DFT results

We ran RPBE ΔSCF on r2SCAN+rVV10 geometries on a surface Mo atom (bonded to O and 10 Mo, and to C of the adsorbate; 1.1 Å below the adsorbate-free surface's top heavy atom; one of 2 alike) beside reacted AlMe3 (split into C2H6Al (on O) and CH3 (on Mo)) on O(2×1)/Mo(110) with threefold-hollow adsorption at θ_O = 0.5 (coverage = 0.89/nm2) (remark: its lab check passed, but had no case like this; other products may be lower) and found that its E_B(Mo 3d5/2) (E_F = 0, calibrated to one experimental line) is 228.12 eV and its XPS chemical shift of Mo 3d5/2 from the substrate component is 0.22 eV.